Calculated properties

| formula | system | method | remark | transition-state energy (relative to the separated reactants) [eV] | activation barrier (from the adsorbed state) [eV] | shift of the transition-state energy by the inhibitor (inhibited less uninhibited surface, each at its best site) [eV] | reaction energy (from the separated reactants to the adsorbed products) [eV] | reaction energy (from the separated reactants to the separated products) [eV] |
|---|---|---|---|---|---|---|---|---|
| methylated amorphous SiO2 with 2.8 × 10¹⁴ Si-CH3/cm² and 1.4 × 10¹⁴ OH/cm² (SiOCH model) | reaction O-H* + Ru(EtCp)2 → O-Ru(EtCp)* + EtCpH (Ru(EtCp)2 = bis(ethylcyclopentadienyl)ruthenium) at a full inhibitor layer of butyl(dimethylamino)dimethylsilane (bound by SiMe2(nBu)(NMe2) + H* → SiC6H15* + C2H7N; 0.7 per nm²), 1.45 nm² of surface per supercell | optB88-vdW//r2SCAN+rVV10 | not checked against measurements; one patch of a glass that a learned potential made; the slab may have a lower form | 1.59 | 2.49 | 0.78 | 0.71 | 2.43 |